DFT results

DFT (PBE) run on monoclinic ordered NaTa₀.₅Nb₀.₅O₃ (Pm) (remark: doubtful: it includes the strain energy of another functional's geometry) finished: energy of formation = -2.56 eV per atom
DFT (PBE) run on tetragonal ordered PbHf₀.₅Zr₀.₅O₃ (I4/m) (remark: doubtful: it includes the strain energy of another functional's geometry) finished: energy of formation = -2.56 eV per atom
revPBE+D3(BJ) run on trigonal AuIn₂Sb₃ (P-3m1) finished: energy of formation = -0.01 eV per atom
PBE+D3 run on trigonal ordered In₀.₂₅Ga₀.₇₅S (P3m1) finished: energy of formation = -0.67 eV per atom
DFT (PBE) run on orthorhombic In₄PBi₃ (Amm2) (remark: doubtful: it includes the strain energy of another functional's geometry) finished: energy of formation = 0.10 eV per atom
DFT (r2SCAN) run on tetragonal CdLi₂SiTe₄ (I-4) finished: energy of formation = -0.64 eV per atom
vdW-DF-cx run on cubic AgPdCs₂F₆ (Fm-3m) finished: energy of formation = -2.20 eV per atom
PBE+U run on trigonal VSrLiF₆ (P-31c) finished: energy of formation = -3.59 eV per atom
DFT (PBE) run on trigonal ordered Sn₀.₂₅Ge₀.₆₂₅Si₀.₁₂₅ (P3m1) finished: energy of formation = 0.07 eV per atom
DFT (PBEsol) run on tetragonal SnTiSr₂O₆ (P4/mmm) finished: energy of formation = -2.76 eV per atom
DFT-LDA run on monoclinic ordered Cd₀.₇₅Zn₀.₂₅O (Cm) finished: energy of formation = -1.31 eV per atom
MACE-MPA-0 (machine-learned potential) run on BaSrZrTiO6 (P42/mmc) finished: energy of formation = -3.31 eV per atom
DFT (PBE) run on hexagonal ordered Si₀.₅Sn₀.₅ (P6₃mc) finished: energy of formation = 0.17 eV per atom
PET-OMat-S (machine-learned potential) run on orthorhombic rhodium ditelluride (Pnnm) finished: energy of formation = -0.41 eV per atom
PBE+D3(BJ) run on hexagonal ordered W₀.₇₅Mo₀.₂₅S₂ (P-6m2) finished: energy of formation = -0.96 eV per atom
PET-OMAD-S (machine-learned potential) run on orthorhombic WTaC₂ (Imma) finished: energy of formation = -0.24 eV per atom